First-principles data

formula, space group, system, theory, remark, result, measured
Cu1 Ni2 Sb1, Fm-3m, "(110) slab, 4.2 Å slab", hybrid DFT (HSE06), -, computed band gap 0.00 eV, -
D024 TiPt3, P63/mmc, "Mo substituting for Ti (site 1 of 2), 1 in 8", hybrid DFT (HSE06), -, density of states within about 0.4 eV of the Fermi level 0.319 states/eV per atom, -
Sc2TiZnN, P4/mmm, "neutral Sc vacancy, 30-atom cell, from the pure elements", hybrid DFT (HSE06), doubtful: it includes the strain energy of another functional's geometry, formation energy 3.34 eV, -
MgBi2O4, C2/m, -, DFT-LDA, -, computed widest gap near the Fermi level 2.090 eV; computed gap between filled and empty levels 2.090 eV, -
Ag2 Hg1 Se4 Si1, I-42m, "(100) slab, 11.7 Å slab", DFT (r2SCAN), -, surface energy 0.40 J/m2, -
Ca1 H4 O4 P2, C2/c, "N_O defect (2-fold site), 1-in-16 replacement", r2SCAN+D3(BJ), -, net spin moment of the cell 1 μB; largest spin moment on one atom 0.554 μB, -
Au1 Cu1 F5, C2/c, "O_F defect (next to 1 Au), 1-in-20 replacement", PBEsol+DMFT, -, largest lasting moment of a d shell in the paramagnet 0.975 μB; largest instantaneous moment of a d shell 1.010 μB, -
Ru4 Ti3 W1, R-3m, "(11-20) slab, 6.5 Å slab", DFT (r2SCAN), -, mean distance to the nearest neighbour 2.587 Å; distance between the film's outermost nuclei 4.536 Å; shortest distance between two atoms 2.526 Å, -
Mn3GaVSe8, R3m, "neutral Se vacancy (next to 3 Mn), 26-atom cell", DFT (PBEsol), doubtful, density of states within about 0.4 eV of the Fermi level 0.461 states/eV per atom; spin polarisation near the Fermi level -16.07 %; net spin moment of the cell 14.62 μB; largest spin moment on one atom 3.106 μB, -
Al4 In2 N3 P3, P1, "In_Al⁰ defect (site 1 of 4), 24-atom supercell", DFT (PBEsol), -, density of states within about 0.4 eV of the Fermi level 0.144 states/eV per atom, -
Ga1 Pt8, I4/mmm, "(100) slab, 8.3 Å slab", DFT (PBEsol), -, density of states within about 0.2 eV of the Fermi level 1.249 states/eV per atom, -
CaY2O2, I4/mmm, "(100) surface, 7.8 Å film", DFT-LDA, doubtful: it includes the strain energy of another functional's geometry, surface energy 0.89 J/m2, -
chalcopyrite silver indium sulfide, I-42d, "Sc_Ag defect, 1-in-8 replacement", hybrid DFT (HSE06), doubtful: it includes the strain energy of another functional's geometry, substitution energy -1.01 eV, -
Ba2Au, I4/mmm, "neutral Ba interstitial, 27-atom cell, Ba-rich", r2SCAN+D3(BJ)-ATM+SOC, doubtful: it includes the strain energy of another functional's geometry, formation energy 1.99 eV, -
indium oxide, Pbcn, "(010) slab, 11.1 Å slab", DFT (PBEsol), -, computed smallest direct gap 0.321 eV, "bulk In2O3 (cubic, Ia-3): band gap 2.8 eV"
CsIBr2, R-3m, "(10-10) surface, 3.7 Å film", DFT (r2SCAN), doubtful: a label or description may not fit the structure that was computed, surface energy 0.10 J/m2, -